Simulation summary

2H-SiC, (10-10) face, H-capped slab of thickness 5.4 Å by PBEsol+D3(BJ) -> theoretical energy gap 3.3 eV; vs experiment: bulk SiC (2H, P63mc): band gap = 3.2 eV
GaBAs2 [R3m], (11-20) face, 14.9 Å thick layer by PBE -> mean nearest-neighbor separation 2.177 Å, vertical distance between the film's topmost and bottommost nuclei 14.15 Å, separation of the closest pair of atoms 2.059 Å
HfNi2Sb [P63/mmc], (10-10) face, 11.0 Å thick layer by PBE -> average DOS within approximately ±0.2 eV of the Fermi level 0.656 states/eV per atom
MoSeTe [C2/m], ultrathin sheet, 1-layer slab by LDA -> cleavage energy 0.2 J/m2